DFT results

Within HSE06 with spin–orbit coupling, SnNaP (P63mc) is found to have an intrinsic σ/τ along the a axis at 600 K of 0.00054 ×10¹⁸ per Ω m s, an intrinsic σ/τ along the a axis at 900 K of 0.026 ×10¹⁸ per Ω m s, a c-axis electrical conductivity per relaxation time σ/τ of the undoped material at 600 K of 0.0010 ×10¹⁸ per Ω m s and a c-axis electrical conductivity per relaxation time σ/τ of the undoped material at 900 K of 0.050 ×10¹⁸ per Ω m s.